First-principles data

| Crystal | Case | Theory | Remark | ΔE of ligand uptake [eV] |
|---|---|---|---|---|
| β-PbF2 (111) surface | reaction Pb* + F* + Hacac(g) → Pb(acac)* + HF(g) at a top Pb atom (originally bonded to 7 F), surface unit cell of 1.35 nm² | r²SCAN+rVV10 | not checked against measurements | -0.12 |
| amorphous AlOF | reaction Al(Me2amd)2* + F* + H(Me2amd)(g) → Al(Me2amd)3* + HF(g) (Me2amd = N,N'-dimethylacetamidinate) at a top Al atom (originally bonded to 4 F and 2 O), in a rebuilt form of the surface, 1.39 nm² cell | HSE06-D3(BJ)//r²SCAN+rVV10 | not checked against measurements; a state may be metastable; one site of one small amorphous model | 1.33 |
| α-AlF3(01-12), five-coordinated site | reaction Al(C2H5)* + F* + Zn(C2H5)2(g) → Al(C2H5)2* + ZnF(C2H5)(g) at a top Al atom (originally bonded to 5 F), surface unit cell of 1.92 nm² | HSE06-D3(BJ)//r²SCAN+rVV10 | not checked against measurements; a state may be metastable | 2.58 |
| amorphous Al2O3 with 7.2 F per nm² | reaction Al(NH3)* + NH3(g) → Al(NH3)2* at a top Al atom (originally bonded to 2 O and 2 F), 1.11 nm² cell | rev-vdW-DF2//r²SCAN+rVV10 | not checked against measurements; a state may be metastable; one patch of a glass that a learned potential made; the surface is metastable, as it has a lower form | -1.20 |
| bare wz-ZnO(10-10) | reaction ZnCl2(PMe3)* + PMe3(g) → ZnCl2(PMe3)2* at a top Zn atom (originally bonded to 3 O), surface unit cell of 1.34 nm² | rev-vdW-DF2//r²SCAN+rVV10 | not checked against measurements; a state may be metastable | -1.11 |
| F-covered monoclinic ZrO2(-111), 18.0 F atoms/nm² | reaction Zr* + F* + CH4(g) → Zr(CH3)* + HF(g) at a top Zr atom (originally bonded to already come out onto the surface, 6.4 Å from its site, and has 6 F), rebuilt surface, 1.33 nm² simulation cell | r²SCAN+rVV10 | not checked against measurements; includes a rearrangement of the surface; the surface has many rebuilt forms, and lower ones may exist; the surface is metastable, as it has a lower form | 2.36 |
| clean MgO(100) | reaction Mg* + CH3OH(g) → Mg(OCH3)* + H* (on O) at a top Mg atom (originally bonded to 5 O), surface unit cell of 1.41 nm² | HSE06-D3(BJ)//r²SCAN+rVV10 | not checked against measurements; a state may be metastable | 0.44 |
| bare (01-12) surface of α-Fe2O3 | reaction Fe* + Hacac(g) → Fe(acac)* + H* (on O) at a top Fe atom (originally bonded to 5 O), surface unit cell of 1.35 nm² | HSE06-D3(BJ)//r²SCAN+rVV10 | not checked against measurements | -2.11 |
| chlorinated monoclinic HfO2(-111), with 9.2 Cl per nm² | reaction HfH2* + Cl* + H2(g) → HfH3* + HCl(g) at a top Hf atom (originally bonded to 4 O and 3 Cl), 1.31 nm² cell | HSE06-D3(BJ)//r²SCAN+rVV10 | not checked against measurements; includes the strain of a crowded layer; may include a rearrangement of the surface | 0.20 |
| bare anatase TiO2(101) surface | reaction Ti(HCOO)2* + HCOOH(g) → Ti(HCOO)3* + H* (on O) at a top Ti atom (originally bonded to 5 O), surface unit cell of 1.55 nm² | ωB97M-V//r²SCAN+rVV10 | not checked against measurements; a state may be metastable | -0.81 |
| MgF2(110) surface | reaction Mg* + F* + Hacac(g) → Mg(acac)* + HF(g) at a top Mg atom (originally bonded to 5 F), surface unit cell of 1.58 nm² | ωB97M-V//r²SCAN+rVV10 | not checked against measurements | -0.45 |
| HfF4(100) surface | reaction Hf* + CH3CN(g) → Hf(CH3CN)* at a top Hf atom (originally bonded to 6 F), surface unit cell of 1.52 nm² | RPBE//r²SCAN+rVV10 | not checked against measurements | -0.69 |